hexagonal CuSrSb [P63/mmc], 300 K
functional: r2SCAN+rVV10
median heat-carrier MFP: 26 nm
median phonon group velocity (heat-carrying modes): 2.1 km/s
median relaxation time τ of the heat carriers: 13 ps

orthorhombic Ag2SiSe3 [Cmc21]
functional: r2SCAN and r2SCAN+rVV10
remark: signs depend on the cell's orientation
electronic term of the EO tensor element r51: 2.02 pm/V
electronic term of the EO tensor element r13: 2.28 pm/V
electronic term of the EO tensor element r33: -1.72 pm/V
electronic term of the EO tensor element r23: 1.83 pm/V
electronic term of the EO tensor element r42: 1.68 pm/V